With EAM (force field), we obtain for Co₉MoTa₂ in P3̄m1 a lowest zone-center optical phonon frequency (negative if imaginary) of 78.94 cm^-1.
With HSE06, we obtain for a Re(Mn) center in GaMnGe in P4/nmm (1 out of 8) a DOS within ~0.4 eV of E_F of 0.299 states/eV per atom, a spin polarization ratio near the Fermi energy of -20.13 %, a total magnetic moment per cell of 24.07 μ_B and a largest atomic spin magnetic moment of 3.706 μ_B.
With HSE06, we obtain for the (100) face of CuAgF₃ in Pnma (film 8.3 angstroms in thickness) (remark: doubtful: the cells may differ in a second way, such as a distortion that only some of them made, so their differences needn't come from the stated change) a calculated E_gap of 2.80 eV.
With v2-sregTM, we obtain for a neutral Pt(Ni) center (next to 6 Ni and 6 Pt) in PtNi in P2/m (36-atom simulation cell) a DOS within ~0.4 eV of E_F of 1.165 states/eV per atom, a spin polarization ratio near the Fermi energy of -43.52 %, a total magnetic moment per cell of 18.85 μ_B and a largest atomic spin magnetic moment of 0.836 μ_B.
Calculations on Pd₅Co in Cmmm with HSE06 (remark: doubtful: it includes the strain energy of another functional's geometry) yield an enthalpy of formation of -0.23 eV/atom.
Calculations on a neutral Vac(S) center (site 1 of 4) in Cd₃S₂Te in Cm (36-site supercell, all Δμ = 0 relative to the elemental phases) with PET-MAD-S 1.6 (machine-learned potential) yield a defect formation enthalpy ΔH_f of 3.08 eV.
With PBEsol, we obtain for a Hg(Al) center in Al₂AgCo in P3̄m1 (1 out of 18) a DOS within ~0.4 eV of E_F of 0.505 states/eV per atom, a spin polarization ratio near the Fermi energy of -13.97 %, a total magnetic moment per cell of 5.195 μ_B and a largest atomic spin magnetic moment of 0.668 μ_B.
With r²SCAN, we obtain for Pd18Tl2In25 in C2/m (close pair) a shortest Tl–Tl distance of 3.121 angstrom.